First-principles data

Calculations on negative charge carriers (e⁻) in Na2AgSb (space group Cmcm, #63) with HSE06 with spin–orbit coupling yield a thermoelectric power (TEP) at 600 K with doping of 1e+18 per cubic centimetre of -562 uV/K, a thermoelectric power (TEP) at 600 K with doping of 1e+19 per cubic centimetre of -366 uV/K, a thermoelectric power (TEP) at 600 K with doping of 1e+20 per cubic centimetre of -180 uV/K and a thermoelectric power (TEP) at 600 K with doping of 1e+21 per cubic centimetre of -56 uV/K.

With r2SCAN with spin–orbit coupling, we obtain for negative charge carriers (e⁻) in Ca2GeB2O7 (space group P-42_1m, #113) a thermoelectric power (TEP) at 600 K with doping of 1e+18 per cubic centimetre of -521 uV/K, a thermoelectric power (TEP) at 600 K with doping of 1e+19 per cubic centimetre of -325 uV/K, a thermoelectric power (TEP) at 600 K with doping of 1e+20 per cubic centimetre of -146 uV/K and a thermoelectric power (TEP) at 600 K with doping of 1e+21 per cubic centimetre of -48 uV/K.

With r2SCAN with spin–orbit coupling, we obtain for negative charge carriers (e⁻) in Lu2Zr2O7 (space group C2/m, #12) a thermoelectric power (TEP) at 600 K with doping of 1e+18 per cubic centimetre of -496 uV/K, a thermoelectric power (TEP) at 600 K with doping of 1e+19 per cubic centimetre of -300 uV/K and a thermoelectric power (TEP) at 600 K with doping of 1e+20 per cubic centimetre of -126 uV/K.

Calculations on holes in Bi7Ta3O18 (space group C2/m) with r2SCAN with spin–orbit coupling yield a thermoelectric power (TEP) at 600 K with doping of 1e+18 per cubic centimetre of 669 uV/K, a thermoelectric power (TEP) at 600 K with doping of 1e+19 per cubic centimetre of 470 uV/K, a thermoelectric power (TEP) at 600 K with doping of 1e+20 per cubic centimetre of 272 uV/K and a thermoelectric power (TEP) at 600 K with doping of 1e+21 per cubic centimetre of 82 uV/K.

With r2SCAN with spin–orbit coupling, we obtain for negative charge carriers (e⁻) in ErAgSi (space group P-62m, #189) (remark: The undoped crystal's own electrons and holes change the coefficient by 10 μV/K or more up to 10²⁰ per cm³ at 300 K, up to 10²¹ at 600 K and up to 10²¹ at 900 K, and the second set's often at heavier doping and lower temperature too. Those values hang on the overlap, and on giving electrons and holes the same relaxation time. r2SCAN can close a real gap. In the DFT code and without spin-orbit coupling, HSE06 gives these bands no gap) a thermoelectric power (TEP) at 600 K with doping of 1e+18 per cubic centimetre of -15 uV/K, a thermoelectric power (TEP) at 600 K with doping of 1e+19 per cubic centimetre of -15 uV/K, a thermoelectric power (TEP) at 600 K with doping of 1e+20 per cubic centimetre of -19 uV/K and a thermoelectric power (TEP) at 600 K with doping of 1e+21 per cubic centimetre of -28 uV/K.

With r2SCAN with spin–orbit coupling, we obtain for negative charge carriers (e⁻) in La2SnS5 (space group Pbam, #55) (remark: The undoped crystal's own electrons and holes change the coefficient by 10 μV/K or more up to 10¹⁹ per cm³ at 600 K and up to 10¹⁹ at 900 K, and the second set's often at heavier doping and lower temperature too. Those values hang on the gap, and on giving electrons and holes the same relaxation time. r2SCAN usually makes a gap too narrow. HSE06 gives these bands a gap of 0.60 eV) a thermoelectric power (TEP) at 600 K with doping of 1e+18 per cubic centimetre of -117 uV/K, a thermoelectric power (TEP) at 600 K with doping of 1e+19 per cubic centimetre of -173 uV/K and a thermoelectric power (TEP) at 600 K with doping of 1e+20 per cubic centimetre of -81 uV/K.

Calculations on p-type carriers in CaPdP2O7 (space group Imma, #74) with HSE06 with spin–orbit coupling yield a thermoelectric power (TEP) at 600 K with doping of 1e+18 per cubic centimetre of 700 uV/K, a thermoelectric power (TEP) at 600 K with doping of 1e+19 per cubic centimetre of 501 uV/K, a thermoelectric power (TEP) at 600 K with doping of 1e+20 per cubic centimetre of 301 uV/K and a thermoelectric power (TEP) at 600 K with doping of 1e+21 per cubic centimetre of 86 uV/K.

Calculations on electrons in CaScO(AsO4) (space group C2/c) with r2SCAN with spin–orbit coupling yield a thermoelectric power (TEP) at 600 K with doping of 1e+18 per cubic centimetre of -500 uV/K, a thermoelectric power (TEP) at 600 K with doping of 1e+19 per cubic centimetre of -304 uV/K and a thermoelectric power (TEP) at 600 K with doping of 1e+20 per cubic centimetre of -130 uV/K.

Calculations on p-type carriers in TbCu4In (space group F-43m, #216) with HSE06 yield a thermoelectric power (TEP) at 600 K with doping of 1e+18 per cubic centimetre of 20 uV/K, a thermoelectric power (TEP) at 600 K with doping of 1e+19 per cubic centimetre of 27 uV/K, a thermoelectric power (TEP) at 600 K with doping of 1e+20 per cubic centimetre of 92 uV/K and a thermoelectric power (TEP) at 600 K with doping of 1e+21 per cubic centimetre of 139 uV/K.

Calculations on negative charge carriers (e⁻) in LuCuS2 (space group P3m1, #156) with HSE06 with spin–orbit coupling yield a thermoelectric power (TEP) at 600 K with doping of 1e+18 per cubic centimetre of -714 uV/K, a thermoelectric power (TEP) at 600 K with doping of 1e+19 per cubic centimetre of -516 uV/K, a thermoelectric power (TEP) at 600 K with doping of 1e+20 per cubic centimetre of -321 uV/K and a thermoelectric power (TEP) at 600 K with doping of 1e+21 per cubic centimetre of -142 uV/K.

Calculations on p-type carriers in Ba2Ca3Bi4 (space group P2_1/c, #14) with r2SCAN with spin–orbit coupling (remark: The undoped crystal's own electrons and holes change the coefficient by 10 μV/K or more up to 10¹⁸ per cm³ at 300 K, up to 10¹⁹ at 600 K and up to 10²⁰ at 900 K, and the second set's often at heavier doping and lower temperature too. Those values hang on the gap, and on giving electrons and holes the same relaxation time. r2SCAN usually makes a gap too narrow. HSE06 gives these bands a gap of 0.31 eV) yield a thermoelectric power (TEP) at 600 K with doping of 1e+18 per cubic centimetre of 162 uV/K, a thermoelectric power (TEP) at 600 K with doping of 1e+19 per cubic centimetre of 202 uV/K, a thermoelectric power (TEP) at 600 K with doping of 1e+20 per cubic centimetre of 171 uV/K and a thermoelectric power (TEP) at 600 K with doping of 1e+21 per cubic centimetre of 28 uV/K.

With HSE06 with spin–orbit coupling, we obtain for p-type carriers in Ba3Sc2WO9 (space group P-3m1, #164) a thermoelectric power (TEP) at 600 K with doping of 1e+18 per cubic centimetre of 801 uV/K, a thermoelectric power (TEP) at 600 K with doping of 1e+19 per cubic centimetre of 603 uV/K, a thermoelectric power (TEP) at 600 K with doping of 1e+20 per cubic centimetre of 406 uV/K and a thermoelectric power (TEP) at 600 K with doping of 1e+21 per cubic centimetre of 217 uV/K.

Calculations on negative charge carriers (e⁻) in ScGaO3 (space group R-3, #148) with HSE06 with spin–orbit coupling yield a thermoelectric power (TEP) at 600 K with doping of 1e+18 per cubic centimetre of -825 uV/K, a thermoelectric power (TEP) at 600 K with doping of 1e+19 per cubic centimetre of -627 uV/K, a thermoelectric power (TEP) at 600 K with doping of 1e+20 per cubic centimetre of -428 uV/K and a thermoelectric power (TEP) at 600 K with doping of 1e+21 per cubic centimetre of -230 uV/K.

Calculations on electrons in KYSiS4 (space group P21) with r2SCAN with spin–orbit coupling yield a thermoelectric power (TEP) at 600 K with doping of 1e+18 per cubic centimetre of -648 uV/K, a thermoelectric power (TEP) at 600 K with doping of 1e+19 per cubic centimetre of -449 uV/K, a thermoelectric power (TEP) at 600 K with doping of 1e+20 per cubic centimetre of -252 uV/K and a thermoelectric power (TEP) at 600 K with doping of 1e+21 per cubic centimetre of -69 uV/K.

With HSE06 with spin–orbit coupling, we obtain for negative charge carriers (e⁻) in SrCa6O(PO4)4 (space group R-3m, #166) a thermoelectric power (TEP) at 600 K with doping of 1e+18 per cubic centimetre of -511 uV/K, a thermoelectric power (TEP) at 600 K with doping of 1e+19 per cubic centimetre of -315 uV/K and a thermoelectric power (TEP) at 600 K with doping of 1e+20 per cubic centimetre of -137 uV/K.

Calculations on p-type carriers in BaSrAs2 (space group P-62m, #189) with HSE06 with spin–orbit coupling yield a thermoelectric power (TEP) at 600 K with doping of 1e+18 per cubic centimetre of 545 uV/K, a thermoelectric power (TEP) at 600 K with doping of 1e+19 per cubic centimetre of 350 uV/K, a thermoelectric power (TEP) at 600 K with doping of 1e+20 per cubic centimetre of 174 uV/K and a thermoelectric power (TEP) at 600 K with doping of 1e+21 per cubic centimetre of 62 uV/K.